DFT results

At the DFT-PBEsol level, a single Cu adatom on Rh(111) with a quarter monolayer of O (remark: not checked against measurements; the search for paths was incomplete; the added element's arrangement is assumed) shows an Ed (hopping, easiest direction) of 0.496 eV.
According to RPBE, isolated Ta(ads) on biaxially strained Au(111) (ε = −3%, compressive) (remark: not checked against measurements; a lower route may have been missed; a lower site may have been missed; the adatom is metastable, as it's lower once it enters or rearranges the surface; functionals disagree on its spin) has an Ed (hopping, easiest direction) of 0.738 eV.
According to DFT-PBEsol, a single Mg adatom on monolayer MoSe2 (remark: the same calculation in r2SCAN+rVV10 missed its lab check on barriers) has an Ed (hopping, easiest direction) of 0.091 eV.
At the RPBE level, a Nb monomer on Ru(10-10) (remark: the same calculation in r2SCAN+rVV10 missed its lab check on barriers; the program warned about an electronic state; the slab's magnetism may be an artefact) shows an Ed (hopping, easiest direction) of 0.255 eV and an adatom migration barrier for hopping in the second most favourable direction of 1.067 eV.